With PBEsol, we obtain for Na3BiSe4 in #121 a lowest zone-centre optic mode frequency (negative when imaginary) of 26.86 cm-1.